Simulation summary

Cu substituting for Al at the Σ9 (221)[1-10] symmetric tilt grain boundary in CsCl-type NiAl, most stable site, one solute atom per 0.74 nm²; r²SCAN; d_min(Cu-Ni) at the Cu solute: 2.43 angstrom; d_min(Cu-Al) at the Cu solute: 2.48 angstrom; atoms-in-molecules (AIM) charge of the Cu solute atom: -0.34 e; Voronoi atomic volume of segregated Cu: 12.7 Å3
TiN (100), bare, reaction [C2H3O2]* + Ru(EtCp)(dmpd) → dmpd* + [C2H3O2]Ru(EtCp)* (Ru(EtCp)(dmpd) = (2,4-dimethylpentadienyl)(ethylcyclopentadienyl)ruthenium) at a full inhibitor layer of acetic acid (bound by AcOH → C2H3O2* + ½ H2; 5.6 per nm²), at a gas pressure of 10 Pa, in a 1.78 nm² simulation cell; transition-state theory on rev-vdW-DF2//r2SCAN+rVV10 (remark: not checked against measurements; from a constrained structure, not a true saddle; with estimated vibrations); log10 γ (γ = reaction probability per collision) at 250 °C: -57.7
zinc-blende GaAs (space group No. 216), migration of the P(As)–Vac(As) pair, path: the lowest for long-range travel, charge +1; GGA-PBEsol (remark: a rival form or path lies close; the same calculation in r2SCAN missed its lab check); activation volume for migration (positive when the barrier increases with pressure): 5.4 Å3; strain derivative of the migration barrier for biaxial strain in the (001) plane (tensile positive), minimum over orientations: -129 meV/%; biaxial strain sensitivity of the activation energy for migration, (001) plane, tension positive, signed maximum over orientations: 181 meV/%; smallest signed change in migration barrier per unit tensile strain over all orientations, uniaxial stress along [110]: -84 meV/%; maximum strain derivative of the migration barrier over orientations, uniaxial stress along [110] (tensile strain positive): 106 meV/%
W(110) (clean surface), C atom (in C2H6Al; bonded to 3 H and Al, and to W of the surface) of reacted AlMe2Cl (split into C2H6Al (on W) and Cl (on W)), coverage 0.88 × 10¹⁴ cm⁻²; r2SCAN+rVV10 (remark: other products may be lower); bond length d(C-H): 1.10 angstrom; bond length d(C-Al): 2.06 angstrom; bond length between adsorbate C and surface W: 2.51 angstrom; height along the surface normal, measured from the adsorbate-free slab's topmost heavy atom: 2.6 angstrom
aqueous-phase hydrolysis of the Si-O linkage by water in the Si(OH)₃-OSiH₃ cluster representing SiO₂, associative mechanism in pure water, 6 extra explicit H2O, alternative to the lowest-energy path found; PBE0-D3(BJ)/SMD//B3LYP-D4 (remark: this method missed its lab check); maximum Gibbs energy rise from the reactants or any minimum to a later transition state at 25 °C: 73.0 kJ/mol
H-terminated Si(110) (one H per surface Si atom), etch step (*Si)(*SiH)SiF2 + HF(g) + H2O(g) → (*Si)SiF3 + *SiH2 + H2O(g) (HF breaking the Si-Si chain bond, with H2O as the proton's relay; once the site has reacted with 1 HF), 1.25 nm² surface cell; transition-state theory on HSE06-D3(BJ)//r2SCAN+rVV10 with a CCSD(T) cluster correction (remark: r2SCAN+rVV10 missed its lab check on barriers; a lower path may exist); log10(k/s⁻¹) for barrier crossing from the adsorbed state at 25 °C: -15.4; log10(k/s⁻¹) for barrier crossing from the adsorbed state at 250 °C: -4.2; log10(k/s⁻¹) for barrier crossing from the adsorbed state at 600 °C: 1.8
second intermediate in the aqueous cleavage of the Sn-O bond of Sn(CH3)(OH)2-OSn(OH)2CH3 (a cluster model of a tin-oxo resist) by H2O2 (keeping its O-O bond), 3 further explicit waters, etchant at 1 mol/L, a path on which the metal first binds the new group; at this point: with the bond whole and a new group other than water on the metal; B3LYP-D4/C-PCM; Sn(central)–O(leaving) bond length: 2.121 angstrom
amorphous InGaZnO₄ bearing 6.9 OH groups per square nanometer, surface O atom (bonded to Ga and In, and to Al of the adsorbate; 0.4 Å below the adsorbate-free surface's top heavy atom; one of 2 alike) beside the adsorbed product of the step O-H* + O-AlMe2* → (O)2AlMe* + CH4 (earlier: AlMe3 monomer binds at O-H and loses Me as CH4), coverage 0.86 × 10¹⁴ cm⁻²; HSE06 ΔSCF on r2SCAN+rVV10 geometries (remark: its lab check passed, but had no case like this; one small patch, and a learned potential made the glass; the surface is metastable, as it has a lower form; the product may have lower forms); EB(O 1s) (adsorbate-free surface E_vac = 0, calibrated to one experimental line): 535.41 eV; O 1s CLS relative to the substrate component: 0.87 eV
aqueous hydrolysis of the Si-N bond of SiF₃-NHSiH₃ (Si3N4 cluster model) assisted by F⁻, microsolvated by 3 extra waters, 1 mol/L etchant, associative route, not the most favorable path found; DLPNO-CCSD(T)/CBS//B3LYP-D4 plus ωB97M-V/SMD solvation (remark: this method missed its lab check; ωB97M-V's Si-N barriers are far below those from measured etch rates); maximum Gibbs energy rise from the reactants or any minimum to a later transition state at 25 °C: 30.9 kJ/mol
amorphous SiO2 with 4.1 OH per nm², reaction O-H* + GaMe3 → O-GaMe2* + CH4 (GaMe3 = trimethylgallium), 1.45 nm² cell; ωB97M-V//r2SCAN+rVV10 (remark: not checked against measurements; one patch of a glass that a learned potential made; the slab has a lower form); E(adsorbed products) − E(separated reactants): -1.73 eV; ΔEr for non-interacting reactants going to non-interacting products: -1.62 eV; desorption energy of the gaseous by-product: 0.11 eV
Ir(CH₂CHCH₂)₃ on the Al/Ir-terminated (110) surface of IrAl; detailed balance with unit sticking on rev-vdW-DF2 (remark: this method missed its lab check on binding energies); base-10 logarithm of the desorption rate constant in s⁻¹ at 200 °C: 10.8; base-10 logarithm of the desorption rate constant in s⁻¹ at 300 °C: 12.1; base-10 logarithm of the desorption rate constant in s⁻¹ at 400 °C: 12.9
gaseous NbH5, name: niobium pentahydride; ωB97M-V without VV10//ωB97X-D3(BJ) (remark: not checked against measurements); mean static electronic polarisability: 7.66 Å3
Ru(0001)-(2×2) with 0.25 ML of O in hcp sites, surface Ru atom (bonded to O and 9 Ru, and to C and W of the adsorbate; 1.1 Å below the adsorbate-free surface's top heavy atom; one of 2 alike) beside reacted W(CO)6 (split into C5O5W (on Ru) and CO (on Ru)), coverage 0.99 × 10¹⁴ cm⁻²; r2SCAN ΔSCF on r2SCAN+rVV10 geometries (remark: its lab check passed, but had no case like this; other products may be lower); EB(Ru 3d5/2) (EF = 0, calibrated to one experimental line): 280.04 eV; Ru 3d5/2 CLS relative to the substrate component: 0.05 eV; Ru 3d5/2 core-level shift excluding final-state screening, relative to the same line of the substrate: 0.08 eV; ΔBE_final(Ru 3d5/2) vs. substrate peak: -0.03 eV
amorphous Al₂O₃ surface bearing 7.2 OH groups per nm², reaction benzotriazole → C6H4N3* + H* (by N-H scission), at a gas pressure of 10 Pa, in a 1.11 nm² simulation cell; transition-state theory on rev-vdW-DF2//r2SCAN+rVV10 (remark: this method missed its lab check on sticking probabilities; a higher saddle may lie on the way; includes a surface proton's move; one patch of a glass that a learned potential made; other bonds change too; the slab has a lower form; with estimated vibrations); log10(k/s⁻¹) from the adsorbed state at 250 °C: 6.9
EtOH adsorbed on bare monoclinic HfO2(-111), adsorbed without dissociation, 0.76/nm²; RPA+rSE@PBEsol//r2SCAN+rVV10 (remark: not checked against measurements); E_slab+ads − E_slab − E_ads,free: -1.58 eV
single gas-phase pair of neutral He and Co atoms, different orbitals for different spins, lowest state found; scalar-relativistic r2SCAN; difference between the numbers of majority- and minority-spin electrons at 0.25 Å: 1; difference between the numbers of majority- and minority-spin electrons at 0.3 Å: 1; difference between the numbers of majority- and minority-spin electrons at 0.35 Å: 1; difference between the numbers of majority- and minority-spin electrons at 0.4 Å: 1; difference between the numbers of majority- and minority-spin electrons at 0.45 Å: 1; difference between the numbers of majority- and minority-spin electrons at 0.5 Å: 1
Sn at the (310)[001] Σ5 STGB of bcc Mo, Mo-site substitution, solute areal density 1.27 nm⁻²; r2SCAN + Landauer transport (remark: this method missed its lab check on pure metals' clean boundaries; may not be converged); ΔRA relative to the clean boundary: 0.187 fΩ m²; resistance-area product: 0.855 fΩ m²; electron reflection coefficient R (mean): 51.2 %; conductance per area from the Landauer formula: 0.5986 ×10¹⁵ S/m²
3C-SiC (space group F-43m), La on C's site, charge +3, La relaxed off the site, no free-carrier scattering, 1e20 defects/cm³; PBEsol (partly with r2SCAN force constants) + T-matrix and Boltzmann transport (remark: the same calculation in r2SCAN missed its lab check on dopants that give free carriers; from a small supercell, whose images affect the defect strongly); average mass-only phonon-defect scattering rate at 2 THz: 2.2 ns⁻¹; average mass-only phonon-defect scattering rate at 3 THz: 23 ns⁻¹; average mass-only phonon-defect scattering rate at 4 THz: 270 ns⁻¹; average mass-only phonon-defect scattering rate at 6 THz: 170 ns⁻¹; average mass-only phonon-defect scattering rate at 8 THz: 71 ns⁻¹; average mass-only phonon-defect scattering rate at 12 THz: 90 ns⁻¹
L21 ScAg₂In, cell and coordinates from the r²SCAN meta-GGA; r²SCAN; ρ₀λ product (constant mean free path approximation): 15.4 ×10⁻¹⁶ Ω m²
Yb(C₅H₅)₃ in solid form, molecular crystal, P212121, Z = 4 (primitive cell); PBE0-D4//rev-vdW-DF2 (remark: the same calculation in rev-vdW-DF2 missed its lab check on differences between like compounds; melting and decomposition are ignored; this method overstates metal-organics' vapor pressures, on average over tenfold); log10 of the vapor pressure in Pa at 25 °C: -1.7; log10 of the vapor pressure in Pa at 125 °C: 2.6; log10 of the vapor pressure in Pa at 175 °C: 4.0; log10 of the vapor pressure in Pa at 225 °C: 5.1; subl. temp. (VP = 1 mmHg): 384 K
SiO₂ on biaxially strained Si₀.₇₅Ge₀.₂₅(001) (in-plane lattice constant of Si), Si dangling bond (backed by two Si and one Ge, a model of the Pb1 centre) near the interface, distance from interface 1 into the Si₀.₇₅Ge₀.₂₅: 1.0 Å; r²SCAN (remark: one site in one model; the same calculation in HSE06 failed its lab check on Si and SiC); disproportionation energy U_eff for 2 D^q → D^(q+1) + D^(q−1), q = 0: 0.91 eV
amorphous In-Ga-Zn-O (In:Ga:Zn = 2:1:3), Zn atom (bonded to 4 O at 1.90 to 2.05 Å), defect-free, melt-quenched sample 2; r2SCAN with semicore states (remark: such values missed their lab check; a learned potential made the glass); ⁶⁷Zn quadrupole coupling C_Q (eQV_zz/h): -22.9 MHz
process SiH₂(NH₂)(g) + e⁻ → SiH(NH₂)(g) + H⁺(g) + 2e⁻; r2SCAN-D4//ωB97X-D3(BJ) (remark: not checked against measurements); thermodynamic energy threshold E_thr at 0 K: 16.01 eV
glassy In₂O₃, In atom (bonded to 5 O; to 6 O without the defect; 3.99 Å from the defect) at an O vacancy (charge +2; the missing O was bonded to 3 In; nearest metals In at 2.1 Å, In at 2.5 Å, In at 3.3 Å, In at 3.4 Å and In at 3.5 Å); r²SCAN (remark: such values missed their lab check, which had only other elements; a learned potential made the glass; includes a lasting rearrangement of the glass); ¹¹⁵In quadrupole coupling C_Q (eQV_zz/h): 98 MHz; EFG asymmetry parameter η: 0.25